First-principles data

An In atom (with a share of the trapped electrons; neighbours O at 2.11, 2.14, 2.19 and 2.27 Å; nearest metal In at 2.87 Å; 4.05 Å from the defect) at interstitial H (charge -1; as a hydroxyl; nearest metals Zn at 2.5 Å, Zn at 2.6 Å, In at 2.7 Å, In at 2.7 Å and In at 2.8 Å) in In-Zn-O in the amorphous phase (In:Zn at. ratio 5:1) was studied in LAK ΔSCF on r²SCAN geometries (remark: not checked against measurements; a learned potential made the glass; it may ionize in a larger cell; metals trap two of the electrons, and in HSE06 such forms are almost never as stable as charge +1; without the cell's charged background, about 0.2 eV higher per unit of positive charge), where its core-level In 3d binding-energy shift (relative to its element's mean in the defect-free film) equals -0.55 eV.
Within LAK ΔSCF on r²SCAN geometries, the metal atom (of those within 4 Å) whose 1s level changes most at interstitial H (charge +1) in amorphous mixed oxide of indium, gallium and zinc in the atomic proportions 10:1:1 (remark: not checked against measurements; a learned potential made the glass; without the cell's charged background, about 0.2 eV higher per unit of positive charge; some sites aren't minima in HSE06; some sites include a lasting rearrangement of the glass) is found to have a core-level In 3d binding-energy shift (relative to its element's mean in the defect-free film, mean over 22 sites where that is In) of 0.09 eV, a core-level In 3d binding-energy shift (relative to its element's mean in the defect-free film, lowest of 22 sites where that is In) of -0.37 eV, a core-level In 3d binding-energy shift (relative to its element's mean in the defect-free film, highest of 22 sites where that is In) of 0.59 eV, a core-level In 3d binding-energy shift (relative to its element's mean in the defect-free film, mean over the 8 sites where it's bonded to 5 O) of 0.18 eV and a core-level In 3d binding-energy shift (relative to its element's mean in the defect-free film, mean over the 13 sites where it's bonded to 6 O) of 0.03 eV.
An In atom (with a share of the trapped electrons; neighbours O at 2.18, 2.21, 2.22 and 2.22 Å; H at 2.14 Å; nearest metal Ga at 2.60 Å; 1.55 Å from the defect) at an O vacancy holding one H (charge -1; as H on metal; the missing O was bonded to 1 In, 2 Ga and 1 Zn; nearest metals In at 1.6 Å, Ga at 2.0 Å, Ga at 2.1 Å, Zn at 2.7 Å and Ga at 3.5 Å) in amorphous mixed oxide of indium, gallium and zinc in the atomic proportions 2:3:1 was studied in r²SCAN ΔSCF (remark: not checked against measurements; a learned potential made the glass; it may ionize in a larger cell; metals trap two of the electrons, and in HSE06 such forms are almost never as stable as charge +1; without the cell's charged background, about 0.2 eV higher per unit of positive charge), where its core-level In 3d binding-energy shift (relative to its element's mean in the defect-free film) equals -0.59 eV.
An In atom (with a share of the trapped electrons; neighbours O at 2.09, 2.16 and 2.17 Å; nearest metal In at 2.82 Å; 1.73 Å from the defect) at an O vacancy holding one H (charge -1; as H on metal; the missing O was bonded to 2 In and 2 Zn; nearest metals In at 1.7 Å, In at 2.1 Å, Zn at 2.3 Å, Zn at 2.3 Å and In at 3.2 Å) in amorphous mixed oxide of indium, gallium and zinc in the atomic proportions 4:2:3 was studied in LAK ΔSCF on r²SCAN geometries (remark: not checked against measurements; a learned potential made the glass; metals trap two of the electrons, and in HSE06 such forms are almost never as stable as charge +1; without the cell's charged background, about 0.2 eV higher per unit of positive charge), where its core-level In 3d binding-energy shift (relative to its element's mean in the defect-free film) equals -0.29 eV.